Within LAK on r2SCAN geometries, B-doped Si3Ge (P-4m2, 1.04% of Si sites substituted, 3.8×10²⁰ cm⁻³) (ordered alloy, periodic array of neutral dopants, site next to 4 Si, undoped r2SCAN lattice, site symmetry -42m, no SOC) (remark: not checked against measurements; another form is close in energy, and other methods may prefer it) is found to have a VBM position above EF of 0.181 eV and a Fermi level position below the conduction band minimum of 1.080 eV. mercury-doped InSb (F-43m) with a dopant concentration of 4.5×10²⁰ atoms/cm³ (3.12% of the indium replaced) (neutral dopants in a periodic supercell, lattice constants fixed at the undoped r2SCAN+rVV10 values, without SOC) was studied in r2SCAN meta-GGA (remark: not checked against measurements), where its Fermi level depth below the valence band maximum (undoped host, rigid-band approximation, same hole concentration) equals 0.200 eV and its D(EF) for rigid bands of the pure host at matched hole density equals 3.6e+21 per eV per cm³.